DFT results

We ran PBE+D3 on Au2BrI (Amm2) (-1% biaxial strain in the (010) plane) (remark: doubtful: it includes the strain energy of another functional's geometry) and found that its ΔE vs. the undeformed cell is 2.236 meV/atom. When CaMg2Bi2 (P-3m1) is calculated with PBEsol, the softest optical mode frequency at q = 0 (negative if unstable) is 57.73 1/cm.